[rev-vdW-DF2] elementary step AlH(CH3)2* → AlH(CH3)* + CH3* on IrAl(110) (Al/Ir termination) precovered with 2.9 CH2CHCH2 per nm², lateral cell area: 1.02 nm² (remark: the barrier may be far too high, as the path may not begin at the reactant's lowest pose): length of the breaking Al-C bond in the transition state = 3.11 Å, rigid-slab imaginary frequency at the first-order saddle point, given as a positive number = 107 1/cm, net Bader charge on the adsorbate in the activated complex = 0.35 e, ZPVE correction to the forward barrier height = -0.01 eV
[rev-vdW-DF2] surface AlH(CH3)2 splitting into AlH(CH3) and CH3, all adsorbed, on Al/Ni-terminated NiAl(110) precovered with 5.3 CH3 per nm², lateral cell area: 0.94 nm²: length of the breaking Al-C bond in the transition state = 2.94 Å, rigid-slab imaginary frequency at the first-order saddle point, given as a positive number = 44 1/cm, net Bader charge on the adsorbate in the activated complex = 0.00 e, ZPVE correction to the forward barrier height = -0.01 eV
[rev-vdW-DF2] the reaction AlH(CH3)2* → AlH(CH3)* + CH3* on Al/Ru-terminated RuAl(110) (remark: it probably has a faster way to split; the saddle is mainly another motion than the bond's breaking): length of the breaking Al-C bond in the transition state = 2.26 Å, rigid-slab imaginary frequency at the first-order saddle point, given as a positive number = 145 1/cm, net Bader charge on the adsorbate in the activated complex = 0.44 e, ZPVE correction to the forward barrier height = -0.02 eV
[rev-vdW-DF2] AlH(CH3)2(ads) → AlH(CH3)(ads) + CH3(ads) on RhAl(110) (Al/Rh termination, Al precoverage 15.8 nm⁻²), lateral cell area: 1.01 nm² (remark: the surface itself rearranges): length of the breaking Al-C bond in the transition state = 2.68 Å, rigid-slab imaginary frequency at the first-order saddle point, given as a positive number = 106 1/cm, net Bader charge on the adsorbate in the activated complex = -1.22 e, ZPVE correction to the forward barrier height = -0.02 eV
[rev-vdW-DF2] reaction Al(C2H5)2(Cp)* → Al(C2H5)2* + (Cp)* on Al/Cu-terminated θ-CuAl2(101): length of the breaking Al-C bond in the transition state = 3.15 Å, rigid-slab imaginary frequency at the first-order saddle point, given as a positive number = 85 1/cm, net Bader charge on the adsorbate in the activated complex = -0.39 e, ZPVE correction to the forward barrier height = 0.01 eV
[rev-vdW-DF2] reaction Al(CH3)2Cl* → Al(CH3)Cl* + CH3* on the Al/Sc termination of Al3Sc(111) precovered by Cp at 3.0 per nm², lateral cell area: 2.03 nm² (remark: the surface itself rearranges; may include a further rebuilding of the surface): length of the breaking Al-C bond in the transition state = 2.52 Å, rigid-slab imaginary frequency at the first-order saddle point, given as a positive number = 62 1/cm, net Bader charge on the adsorbate in the activated complex = -1.19 e, ZPVE correction to the forward barrier height = -0.02 eV